A sheet of GeBiTe3 [P-31m] (1 layer) was studied in r2SCAN+D3(BJ)-ATM, where its E_vac − E_VBM equals 5.46 eV. Within SCAN+rVV10, Hg2CdSTe2(100) [Imm2] (6.7 Å film) is found to have an E_vac − E_VBM of 5.20 eV. Within GGA-PBEsol, strontium selenate(001) [I41/a] (12.1 Å film) is found to have an E_vac − E_VBM of 7.23 eV. A neutral Se vacancy (site 2 of 3) in a sheet of HfSnSSe3 (24-atom cell) was studied in r²SCAN, where its E_vac − E_VBM equals 6.06 eV.